Computed values

Formula, Space group, System, Functional, Remark, Result, measured
monoclinic CdTe (cadmium telluride), C2, -, optB88-vdW, doubtful: the gap is so narrow that the bands may be crossed or inverted, calculated band gap 0.09 eV, CdTe (F-43m): band gap = 1.49 eV (300 K)
orthorhombic NbReMo₂Se₈, Pmm2, -, HSE06+D3(BJ), -, calculated band gap 0.00 eV, -
monoclinic Ga₂AlSbAs₂, Cm, -, HSE06 hybrid DFT, doubtful: it includes the strain energy of another functional's geometry, E_form -0.41 eV per atom, -
trigonal BiSc₃In₂N₆, P3m1, -, rev-vdW-DF2, -, calculated minimum direct band gap 1.481 eV, -
KLiZnTe2, I-4m2, -, PBE0, -, calculated minimum direct band gap 3.077 eV, -
ZrMn2S6, P-3m1, -, rVV10, -, volume 19.7 A^3/atom, -
tetragonal InNbO₄ (indium niobate), I-4m2, -, SCAN+rVV10, -, calculated minimum direct band gap 2.847 eV, -
Pt6SnPb5, R32, "-2.25% biaxial strain in the (0001) plane, other dimensions held", DFT (PBEsol), without LO-TO splitting, top zone-centre optical mode 184 1/cm, -
tetragonal Hf₂NbAu, P4/mmm, -, TM, -, E_form -0.26 eV per atom, -
rhombohedral TaV₂C₂, R-3m, -, PET-OMAD-S (machine-learned potential), -, G_Hill 113.2 GPa; polycrystalline Young's modulus (Hill) 293.1 GPa; C11 439.8 GPa; C12 118.8 GPa; C13 153.2 GPa; C33 411.3 GPa, -
tetragonal Cu₃Ga₂Al, P4/mmm, on the lattice of Ni3Ga2Al, r2SCAN meta-GGA, -, average nearest-neighbor distance ⟨d_NN⟩ 2.483 Å; Cu-site bond length averaged over the 8 nearest neighbours 2.488 Å, -
orthorhombic Ga₃B₂P₅, Imm2, -, PET-MAD-S 1.6+D3(BJ) (machine-learned potential), -, Debye temperature Θ_D from the average sound velocity 582.4 K, -
cubic MnAu₂Ga, Fm-3m, -, MACE-MPA-0 (machine-learned potential), -, G_Hill 15.88 GPa; polycrystalline Young's modulus (Hill) 45.59 GPa; C11 122.0 GPa; C12 115.6 GPa; C44 38.99 GPa; Poisson's ratio (Hill) 0.435, -
tetragonal In₂GaF₅, I4mm, +1% uniaxial strain along [110], HSE06 hybrid DFT, -, calculated minimum direct band gap 3.500 eV, -
monoclinic SrGe₂Cl₆, C2/m, -, r2SCAN+rVV10, -, calculated band gap 3.13 eV, -
Ta3NbMo2, P4/mmm, -, PET-OMat-S (machine-learned potential), without LO-TO splitting, top zone-centre optical mode 217 1/cm, -
TiRh2Al3, P4/mmm, -, optB88-vdW, -, electronic DOS in a window of about ±0.4 eV centered on the Fermi energy 0.481 states/eV per atom, -
orthorhombic LuScGe₂, Amm2, -, DFT (PBEsol), without LO-TO splitting, top zone-centre optical mode 250 1/cm, -
ZnSe (zinc(II) selenide), -, +1.5% uniaxial strain along [110], PBEsol on HSE06 bands+SOC, -, "spherically averaged electron mobility μ_n (300 K) 732.2 cm²/Vs; longitudinal electron mobility (parallel to stress, 300 K) 736.5 cm²/Vs; average electron mobility perpendicular to the stress at 300 K 730.1 cm²/Vs; isotropically averaged hole mobility (T = 300 K) 74.29 cm²/Vs; hole mobility along the stress direction at 300 K 50.80 cm²/Vs; 300 K mobility of holes averaged over directions perpendicular to the stress 86.03 cm²/Vs", "unstrained ZnSe (F-43m): electron mobility = 0.053 m²/(V s), or 530 cm²/(V s) (300 K), hole mobility = 28 cm²/(V s) (298 K)"
Ta2Cr3Mn, R-3m, on the lattice of Ta2V3Mn, r2SCAN meta-GGA, without LO-TO splitting, top zone-centre optical mode 342 1/cm, -
Ga3BP4, Amm2, -, PET-OMat-S (machine-learned potential), without LO-TO splitting, top zone-centre optical mode 607 1/cm, -
orthorhombic Sr₂Au₂ZnSi₅, Amm2, +0.5% uniaxial strain along [100], MACE-MPA-0 (machine-learned potential), -, lowest optical phonon frequency at Γ (imaginary shown as negative) 60.84 1/cm, -
Ti3MoIn2, P4/mmm, -, HSE06 hybrid DFT, -, electronic DOS in a window of about ±0.2 eV centered on the Fermi energy 0.430 states/eV per atom, -
trigonal MgZnS₂, P3m1, +1% uniaxial strain along [1-100], RS-DDH, -, calculated band gap 4.09 eV, -